DFT results

Within PBEsol, the SnS(110) surface (space group Pnma) (7.5 Å thick layer) is found to have a mean nearest-neighbour (NN) spacing of 2.602 Å, a distance between the top and bottom atomic planes of the slab of 6.428 Å and a minimum atomic pair distance r_min of 2.545 Å. Within r2SCAN+D3(BJ), a freestanding sheet of Hf₃S₅Se (space group R3) (3-layer) is found to have a mean nearest-neighbour (NN) spacing of 2.548 Å, a thickness between the outermost atoms of 14.99 Å and a mean interlayer d-spacing of 5.977 Å. A freestanding sheet of NiMnCl₂I₂ (space group Cm) (1 ML) was studied in rev-vdW-DF2, where its mean nearest-neighbour (NN) spacing equals 2.558 Å, its thickness between the outermost atoms equals 2.999 Å, its lattice parameter a equals 3.792 Å and its unit-cell parameter b equals 6.552 Å. Within PBEsol, the (010) surface of PtPdGe2 (space group Pmn21) (5.7 Å film) is found to have a mean nearest-neighbour (NN) spacing of 2.484 Å, a distance between the top and bottom atomic planes of the slab of 4.732 Å and a minimum atomic pair distance r_min of 2.473 Å. A freestanding sheet of ReSSe (space group P3̄m1) (2-layer) was studied in PBE+D3(BJ), where its mean nearest-neighbour (NN) spacing equals 2.443 Å, its thickness between the outermost atoms equals 9.894 Å and its mean interlayer d-spacing equals 6.333 Å. Within PBEsol, the InSc₅N₆(100) surface (space group C2/m) (14.3 Å thick layer) is found to have a mean nearest-neighbour (NN) spacing of 2.159 Å, a distance between the top and bottom atomic planes of the slab of 12.77 Å and a minimum atomic pair distance r_min of 2.100 Å. Within rev-vdW-DF2, a freestanding sheet of α-SnSe (3-layer) is found to have a mean nearest-neighbour (NN) spacing of 2.759 Å, a thickness between the outermost atoms of 14.57 Å and a mean interlayer d-spacing of 5.814 Å. A sheet of Mo2Re2SeS7 was studied in PBEsol, where its mean nearest-neighbour (NN) spacing equals 2.385 Å, its thickness between the outermost atoms equals 3.453 Å, its lattice parameter a equals 6.247 Å, its unit-cell parameter b equals 10.89 Å, its average distance between S and its 3 nearest neighbours equals 2.397 Å and its average distance between Se and its 3 nearest neighbours equals 2.530 Å.